{"formula": "BSiTi4", "sg": "#124", "xc": "r2SCAN", "optical absorption per unit volume of a small spherical particle in water between 400 and 700 nm [μm²/μm³]": 14, "optical absorption per unit volume of a small spherical particle in water between 700 and 1350 nm [μm²/μm³]": 6.4}
{"formula": "Mg2Pd2Sn intermetallic", "sg": "#71", "xc": "r2SCAN", "optical absorption per unit volume of a small spherical particle in water between 400 and 700 nm [μm²/μm³]": 20, "optical absorption per unit volume of a small spherical particle in water between 700 and 1350 nm [μm²/μm³]": 6.1}
{"formula": "Pd3Pt2Cu6", "sg": "R-3m", "xc": "r2SCAN", "optical absorption per unit volume of a small spherical particle in water between 400 and 700 nm [μm²/μm³]": 19, "optical absorption per unit volume of a small spherical particle in water between 700 and 1350 nm [μm²/μm³]": 3.6}
{"formula": "calcium rhodium oxide (Ca2Rh2O7)", "sg": "#227", "xc": "r2SCAN", "optical absorption per unit volume of a small spherical particle in water between 400 and 700 nm [μm²/μm³]": 11, "optical absorption per unit volume of a small spherical particle in water between 700 and 1350 nm [μm²/μm³]": 20}
{"formula": "Ru2TaIn intermetallic", "sg": "#123", "xc": "r2SCAN", "optical absorption per unit volume of a small spherical particle in water between 400 and 700 nm [μm²/μm³]": 6.6, "optical absorption per unit volume of a small spherical particle in water between 700 and 1350 nm [μm²/μm³]": 3.0}
{"formula": "cobalt iron nitride (CoFeN2)", "sg": "#160", "xc": "r2SCAN", "optical absorption per unit volume of a small spherical particle in water between 400 and 700 nm [μm²/μm³]": 16, "optical absorption per unit volume of a small spherical particle in water between 700 and 1350 nm [μm²/μm³]": 5.1}
{"formula": "Mg4NiCu intermetallic", "sg": "#180", "xc": "r2SCAN", "optical absorption per unit volume of a small spherical particle in water between 400 and 700 nm [μm²/μm³]": 13, "optical absorption per unit volume of a small spherical particle in water between 700 and 1350 nm [μm²/μm³]": 3.4}
{"formula": "VCrZn4", "sg": "F-43m", "xc": "r2SCAN", "optical absorption per unit volume of a small spherical particle in water between 400 and 700 nm [μm²/μm³]": 7.7, "optical absorption per unit volume of a small spherical particle in water between 700 and 1350 nm [μm²/μm³]": 2.3}
{"formula": "ScPd2Cu3 intermetallic", "sg": "#15", "xc": "r2SCAN", "optical absorption per unit volume of a small spherical particle in water between 400 and 700 nm [μm²/μm³]": 16, "optical absorption per unit volume of a small spherical particle in water between 700 and 1350 nm [μm²/μm³]": 6.2}
{"formula": "SrAgIn2", "sg": "Cmcm", "xc": "r2SCAN", "optical absorption per unit volume of a small spherical particle in water between 400 and 700 nm [μm²/μm³]": 15, "optical absorption per unit volume of a small spherical particle in water between 700 and 1350 nm [μm²/μm³]": 5.1}
{"formula": "Mg2PtAl6 intermetallic", "sg": "#164", "xc": "r2SCAN", "optical absorption per unit volume of a small spherical particle in water between 400 and 700 nm [μm²/μm³]": 9.7, "optical absorption per unit volume of a small spherical particle in water between 700 and 1350 nm [μm²/μm³]": 3.1}
{"formula": "Ba3Pt4Sn4 intermetallic", "sg": "#71", "xc": "r2SCAN", "optical absorption per unit volume of a small spherical particle in water between 400 and 700 nm [μm²/μm³]": 28, "optical absorption per unit volume of a small spherical particle in water between 700 and 1350 nm [μm²/μm³]": 6.4}
{"formula": "Ta2Nb10RuAu3 intermetallic", "sg": "#47", "xc": "r2SCAN", "optical absorption per unit volume of a small spherical particle in water between 400 and 700 nm [μm²/μm³]": 10, "optical absorption per unit volume of a small spherical particle in water between 700 and 1350 nm [μm²/μm³]": 3.0}
{"formula": "calcium iridium silicide (CaIrSi3)", "sg": "#107", "xc": "r2SCAN", "optical absorption per unit volume of a small spherical particle in water between 400 and 700 nm [μm²/μm³]": 18, "optical absorption per unit volume of a small spherical particle in water between 700 and 1350 nm [μm²/μm³]": 4.8}
{"formula": "CaFSbTe2", "sg": "#129", "xc": "r²SCAN+rVV10", "optical absorption per unit volume of a small spherical particle in water between 400 and 700 nm [μm²/μm³]": 28, "optical absorption per unit volume of a small spherical particle in water between 700 and 1350 nm [μm²/μm³]": 3.5}
{"formula": "Ta3Nb2In intermetallic", "sg": "#12", "xc": "r2SCAN", "optical absorption per unit volume of a small spherical particle in water between 400 and 700 nm [μm²/μm³]": 14, "optical absorption per unit volume of a small spherical particle in water between 700 and 1350 nm [μm²/μm³]": 4.1}
{"formula": "Mg2AgAu4Al intermetallic", "sg": "#166", "xc": "r2SCAN", "optical absorption per unit volume of a small spherical particle in water between 400 and 700 nm [μm²/μm³]": 10, "optical absorption per unit volume of a small spherical particle in water between 700 and 1350 nm [μm²/μm³]": 2.8}
{"formula": "SrCu4Al2 intermetallic", "sg": "#140", "xc": "r2SCAN", "optical absorption per unit volume of a small spherical particle in water between 400 and 700 nm [μm²/μm³]": 23, "optical absorption per unit volume of a small spherical particle in water between 700 and 1350 nm [μm²/μm³]": 5.2}
{"formula": "barium gold silicide (BaAu6Si)", "sg": "#166", "xc": "r2SCAN", "optical absorption per unit volume of a small spherical particle in water between 400 and 700 nm [μm²/μm³]": 18, "optical absorption per unit volume of a small spherical particle in water between 700 and 1350 nm [μm²/μm³]": 5.9}
{"formula": "nickel palladium telluride (NiPd2Te2)", "sg": "#72", "xc": "r2SCAN", "optical absorption per unit volume of a small spherical particle in water between 400 and 700 nm [μm²/μm³]": 22, "optical absorption per unit volume of a small spherical particle in water between 700 and 1350 nm [μm²/μm³]": 5.1}
{"formula": "Hf3PtCu2Zn3 intermetallic", "sg": "#189", "xc": "r2SCAN", "optical absorption per unit volume of a small spherical particle in water between 400 and 700 nm [μm²/μm³]": 17, "optical absorption per unit volume of a small spherical particle in water between 700 and 1350 nm [μm²/μm³]": 6.1}
{"formula": "PdSbSe4", "sg": "#12", "xc": "r²SCAN+rVV10", "optical absorption per unit volume of a small spherical particle in water between 400 and 700 nm [μm²/μm³]": 13, "optical absorption per unit volume of a small spherical particle in water between 700 and 1350 nm [μm²/μm³]": 4.8}
{"formula": "tantalum tungsten silicide (TaWSi4)", "sg": "#12", "xc": "r2SCAN", "optical absorption per unit volume of a small spherical particle in water between 400 and 700 nm [μm²/μm³]": 6.7, "optical absorption per unit volume of a small spherical particle in water between 700 and 1350 nm [μm²/μm³]": 6.0}
{"formula": "ordered YPd2Ge0.5Si1.5", "sg": "#115", "xc": "r2SCAN", "optical absorption per unit volume of a small spherical particle in water between 400 and 700 nm [μm²/μm³]": 25, "optical absorption per unit volume of a small spherical particle in water between 700 and 1350 nm [μm²/μm³]": 6.3}